Si(111) with one H bonded to every outermost Si atom, etch step (*Si)GeH(OH)2 → *SiH + Ge(OH)2(g) (Ge(OH)2 leaving), 1.15 nm² cell; HSE06-D3(BJ)//r2SCAN+rVV10 (remark: r2SCAN+rVV10 missed its lab check on barriers); activation barrier 1.79 eV; reverse activation barrier relative to the adsorbed products 1.22 eV
Si-H-terminated α-cristobalite SiO2(101) (4.9 groups/nm²), reaction Si-H* + MoCl5 → Si-Cl* + MoHCl4, 1.63 nm² cell; optB88-vdW//r2SCAN+rVV10 (remark: r2SCAN+rVV10 missed its lab check on barriers); activation energy Ea referenced to the adsorbed state 0.88 eV; energy of the transition state with respect to the separated reactants 0.29 eV
a-Si3N4 slab terminated by NH2 (4.3 nm⁻²) and NH (4.3 nm⁻²), reaction [C5H7O2]* + Ru(EtCp)(dmpd) → dmpd* + [C5H7O2]Ru(EtCp) (Ru(EtCp)(dmpd) = (2,4-dimethylpentadienyl)(ethylcyclopentadienyl)ruthenium) at a full inhibitor layer of acetylacetone (enol) (bound by Hacac + NH2* → C5H7O2* + NH3; 3.4 per nm²), less one molecule per cell,, 1.16 nm² cell; r2SCAN+rVV10 (remark: not checked against measurements; crowded by its periodic images; from a constrained structure, not a true saddle; its edge-sharing tetrahedra may be unusually reactive; one patch of a glass that a learned potential made; the slab has a lower form); activation energy Ea referenced to the adsorbed state 7.19 eV